Simulation summary

1. an O vacancy holding one H in amorphous InGaZnO4 of low density (5.53 g/cm³), mean over sites: DD-PBE0 (remark: a learned potential made the glass; not checked against measurements) ΔE per H for filling the vacancy from H2(g), q = 0 (empty) → +1 (filled), EF = E_CBM (negative = favorable) 0.21 eV, ΔE per H for filling the vacancy from H2(g), q = +2 (empty) → +1 (filled), EF = E_CBM (negative = favorable) -1.11 eV
2. H_O in a-InGaO (In:Ga = 3:1), mean over 7 sites with 3×In + 1×Ga around each: HSE06 hybrid DFT (remark: a learned potential made the glass; not checked against measurements) ΔE per H for filling the vacancy from H2(g), q = 0 (empty) → +1 (filled), EF = E_CBM (negative = favorable) -0.51 eV, ΔE per H for filling the vacancy from H2(g), q = +2 (empty) → +1 (filled), EF = E_CBM (negative = favorable) 0.00 eV
3. H_O in a-InZnO (In:Zn = 2:1), mean over 3 sites with 2×In + 2×Zn around each: HSE06 hybrid DFT (remark: a learned potential made the glass; not checked against measurements) ΔE per H for filling the vacancy from H2(g), q = +2 (empty) → +1 (filled), EF = E_CBM (negative = favorable) 0.31 eV
4. an O vacancy holding one H in amorphous In-Ga-Zn oxide (In:Ga:Zn = 2:3:1), mean over sites: HSE06 (relaxed in HSE06) (remark: a learned potential made the glass; not checked against measurements) ΔE per H for filling the vacancy from H2(g), q = 0 (empty) → +1 (filled), EF = E_CBM (negative = favorable) -0.19 eV, ΔE per H for filling the vacancy from H2(g), q = +2 (empty) → +1 (filled), EF = E_CBM (negative = favorable) -0.44 eV
5. two H sitting in one O vacancy of amorphous In-Zn oxide having In:Zn = 5:1, avg. over sites: HISS (remark: a learned potential made the glass; not checked against measurements) ΔE per H for filling the vacancy from H2(g), q = +2 (empty) → 0 (filled), EF = E_CBM (negative = favorable) 0.27 eV, ΔE per H for filling the vacancy from H2(g), q = 0 (empty) → 0 (filled), EF = E_CBM (negative = favorable) -0.07 eV